DFT results

1. CH(CH₃)CH₂CH₂CH₂CH₂ ring adsorbed on Ru(0001): detailed balance with unit sticking on r2SCAN+rVV10//rev-vdW-DF2 (remark: the same calculation in rev-vdW-DF2 missed its lab check on binding energies) lg(k_des/s⁻¹) at T = 200 °C 6.5, lg(k_des/s⁻¹) at T = 300 °C 8.2, lg(k_des/s⁻¹) at T = 400 °C 9.5